Computed values

## O–Si(IV)–O pathway for silicon migration at the interface of SiO₂ with (110)-oriented silicon (model B, around site 9, 130° and 122° Si–O–Si angles)
HSE06 (VASP, on relaxed structures, cutoff ev: 600, mesh: 4) results
E_f (relative to the atom in c-Si): 3.94 eV